Q: What does MACE-MPA-0 (machine-learned potential) give for V2MoMn (F-43m)?
A: The longitudinal wave velocity of the polycrystalline aggregate is 6.365 km s⁻¹, the shear sound speed (polycrystalline) is 2.965 km s⁻¹ and the Debye temperature from elastic wave velocities is 419.7 K.

Q: What does MACE-MPA-0 (machine-learned potential) give for cubic La3AlS (Pm-3m)?
A: The longitudinal wave velocity of the polycrystalline aggregate is 4.048 km s⁻¹, the shear sound speed (polycrystalline) is 2.090 km s⁻¹ and the Debye temperature from elastic wave velocities is 217.8 K.

Q: What does HSE12 give for monoclinic Mg4Zn2S4TeSe (Cm)?
A: The longitudinal wave velocity of the polycrystalline aggregate is 5.177 km s⁻¹, the shear sound speed (polycrystalline) is 2.600 km s⁻¹ and the Debye temperature from elastic wave velocities is 302.1 K.

Task: estimate the DFT (PBEsol) result for Mg3Hf3Ni5Pd (Cmm2).
Answer: longitudinal wave velocity of the polycrystalline aggregate 4.305 km s⁻¹, shear sound speed (polycrystalline) 2.279 km s⁻¹ and Debye temperature from elastic wave velocities 304.8 K

Q: What does DFT (PBEsol) give for monoclinic K2Li2MgZnTe4 (Cm)?
A: The longitudinal wave velocity of the polycrystalline aggregate is 3.339 km s⁻¹, the shear sound speed (polycrystalline) is 1.906 km s⁻¹ and the Debye temperature from elastic wave velocities is 203.7 K.

Q: What does DFT (PBEsol) give for orthorhombic Y6Zn3AlGa2 (Immm)?
A: The longitudinal wave velocity of the polycrystalline aggregate is 4.748 km s⁻¹, the shear sound speed (polycrystalline) is 2.749 km s⁻¹ and the Debye temperature from elastic wave velocities is 324.1 K.

Task: estimate the MACE-MPA-0 (machine-learned potential) result for cubic HfNi4Cu (F-43m).
Answer: longitudinal wave velocity of the polycrystalline aggregate 5.338 km s⁻¹, shear sound speed (polycrystalline) 2.768 km s⁻¹ and Debye temperature from elastic wave velocities 395.2 K

Task: estimate the HISS result for CuAgHgI4 (I-4).
Answer: longitudinal wave velocity of the polycrystalline aggregate 1.965 km s⁻¹, shear sound speed (polycrystalline) 1.101 km s⁻¹ and Debye temperature from elastic wave velocities 110.2 K

Task: estimate the PET-OMat-S+D3(BJ) (machine-learned potential) result for cubic KBaSb (F-43m).
Answer: longitudinal wave velocity of the polycrystalline aggregate 2.728 km s⁻¹, shear sound speed (polycrystalline) 1.363 km s⁻¹ and Debye temperature from elastic wave velocities 127.5 K

Q: What does DFT (PBEsol) give for triclinic K6B2SbAsP2 (P1)?
A: The longitudinal wave velocity of the polycrystalline aggregate is 3.429 km s⁻¹, the shear sound speed (polycrystalline) is 1.764 km s⁻¹ and the Debye temperature from elastic wave velocities is 188.0 K.

Task: estimate the DFT (r2SCAN) result for monoclinic Ge4Sn2S4TeSe (Cm) (remark: doubtful: it relaxed to a cell whose proportions differ from the given one's by over 8%).
Answer: longitudinal wave velocity of the polycrystalline aggregate 3.202 km s⁻¹, shear sound speed (polycrystalline) 1.859 km s⁻¹ and Debye temperature from elastic wave velocities 211.4 K

Q: What does MACE-MPA-0 (machine-learned potential) give for orthorhombic Ga3AlSbAs3 (Amm2)?
A: The longitudinal wave velocity of the polycrystalline aggregate is 4.435 km s⁻¹, the shear sound speed (polycrystalline) is 2.415 km s⁻¹ and the Debye temperature from elastic wave velocities is 273.9 K.